First-principles data

Crystal & System & Theory & Remark & net Bader charge of the carbon atom in the ground state [e] & q$_{Bader}$(C) with the core hole (hole charge included) [e] & Bader electron gain ΔN of the adsorbate in response to core ionization (overestimates the transferred charge) & Initial-state ΔBE(C 1s) range across like atoms (max − min) [eV] \\
\hline
OH-terminated m-HfO$_{2}$($\bar{1}$11) (terminal OH: 2.3 nm⁻², bridging OH: 2.3 nm⁻²) & C atom (bonded to 2 H and 2 C; one of 2 alike) of intact adsorbed BuNH2, adsorption density 0.76 nm⁻² & r²SCAN on r²SCAN+rVV10 geometries & - & 0.06 & -1.07 & 0.08 & 0.16 \\
OH-terminated amorphous SiO$_{2}$ (4.1 OH nm⁻²) & C atom (in C7H11NZr; bonded to 3 H and N; one of 2 alike) of the adsorbed product of the step O-H* + O-Zr(C5H5)(NMe2)2* → (O)2Zr(C5H5)(NMe2)* + HNMe2 (earlier: ZrCp(NMe2)3 binds at O-H and loses NMe2 as HNMe2), adsorption density 0.69 nm⁻² & r²SCAN on r²SCAN+rVV10 geometries & one small patch, and a learned potential made the glass; the surface is metastable, as it has a lower form; the product may have lower forms & 0.35 & -0.79 & 0.13 & 0.27 \\